[LAK on r2SCAN geometries] a-In-Ga-O (cation ratio In:Ga = 1:5), O atom (bonded to 1 In and 2 Ga; to 1 In and 3 Ga without the defect; 2.19 Å from the defect) at an O vacancy (charge +2; the missing O was bonded to 1 In and 2 Ga; nearest metals Ga at 2.0 Å, In at 2.4 Å, Ga at 2.5 Å, Ga at 3.4 Å and Ga at 3.7 Å) (remark: such values missed their lab check; a learned potential made the glass; the structure isn't a minimum in HSE06; includes a lasting rearrangement of the glass): quadrupole coupling C_Q of ¹⁷O = 4.39 MHz
[transition-state theory on ωB97M-V//r2SCAN+rVV10] a-TiO2 with a surface OH coverage of 4.1 per nm², TiCl4 adsorbed on a full inhibitor layer of butanethiol (bound by BuSH + OH* → C4H9S* + H2O; 2.7 per nm²), 1.46 nm² cell, gas at 10 Pa (remark: not checked against measurements; one patch of a glass that a learned potential made; with estimated vibrations): log10 of the equilibrium fractional coverage by the intact molecule, ignoring reactions (250 °C) = 0.0
[r2SCAN + Boltzmann transport with a constant mean free path] LaNi2Si (R-3m), r2SCAN structure (remark: this method missed its lab check; so anisotropic that a polycrystal's value can lie far from the mean): ordinary weak-field Hall coefficient at 295 K (negative if electron-like) (field along a) = 2.29 ×10⁻¹⁰ m³/C, ordinary weak-field Hall coefficient at 295 K (negative if electron-like) (field along c) = 3.21 ×10⁻¹⁰ m³/C, ordinary weak-field Hall coefficient at 295 K (negative if electron-like) (averaged over directions) = 2.60 ×10⁻¹⁰ m³/C
[r2SCAN+rVV10] Zr2Al2O7 in non-crystalline form, reaction Al-O + NH3 → Al-NH2 + H-O of one molecule with one Al-O bond, at one 1.79 Å bond picked for a low product, with the attacked Al bonded to 4 O, and the leaving O to 2 Al and 1 Zr at angles of 112° and 135° to the bond, before the molecule comes (remark: a learned potential made the glass): Bader charge of the attacked Al = 2.48 e, Bader charge of the leaving O = -1.62 e
[r2SCAN+rVV10//rev-vdW-DF2] C2H4* → CH2CH* + H* on Rh(111) (remark: not checked against measurements; the slab's lower magnetic state isn't used): reaction energy (each species adsorbed separately) = -0.17 eV
[ωB97M-V//ωB97X-D3(BJ)] reaction Be(OH)⁺(g) → Be⁺(g) + OH(g) (remark: not checked against measurements): dissociation energy at 0 K = 5.42 eV
[transition-state theory on ωB97M-V//r2SCAN+rVV10] methylated amorphous SiO2 with 2.8 Si-CH3/nm² and 1.4 OH/nm² (model of SiOCH), reaction O-H* + Ru(EtCp)(dmpd) → O-Ru(EtCp)* + Hdmpd (Ru(EtCp)(dmpd) = (2,4-dimethylpentadienyl)(ethylcyclopentadienyl)ruthenium) at a full inhibitor layer of (dimethylamino)trimethylsilane (bound by SiMe3(NMe2) + H* → SiC3H9* + C2H7N; 0.7 per nm²), 1.45 nm² cell, gas at 10 Pa (remark: not checked against measurements; from a constrained structure, not a true saddle; one patch of a glass that a learned potential made; the slab may have a lower form; the top may be a constrained point on the way into the layer; with estimated vibrations): log10 of the net rate per site in s⁻¹, ignoring competing reactions (150 °C) = -14.4, log10 of the net rate per site in s⁻¹, ignoring competing reactions (250 °C) = -11.7, log10 of the net rate per site in s⁻¹, ignoring competing reactions (350 °C) = -10.0
[r²SCAN] interstitial H in non-crystalline InGaZnO4, charge -1, with H bonded to In at 1.87 Å, Ga at 1.87 Å, and 2.49 Å from the nearest O (remark: a learned potential made the glass; this method's wavenumbers just missed their lab check): highest harmonic wavenumber of H = 1420 cm-1, Bader charge of H = -0.47 e